MACE-MPA-0 (machine-learned potential) run on Sc2In2AlN5 (R-3m), R-3m order with 25% unlike pairs finished: ΘD (elastic) = 611.8 K
SevenNet-0 (machine-learned potential) run on SrLaVO4 (I4mm) finished: ΘD (elastic) = 439.7 K
PET-MAD-S 1.6 (machine-learned potential) run on In2AlBSb4 (Amm2) finished: ΘD (elastic) = 240.5 K
BLYP run on LaInSeTe (R3m) finished: ΘD (elastic) = 150.6 K